formula  symmetry  case  functional  ΔE relative to P-3m1 [meV atom⁻¹]
Y2O3  P6/mmm  started as P-62m  MACE-MPA-0+D3(BJ) (machine-learned potential)  210.9